formula, theory, remark, top zone-centre optical mode [1/cm]
tetragonal diplatinum silicide, PBEsol, without LO-TO splitting, 341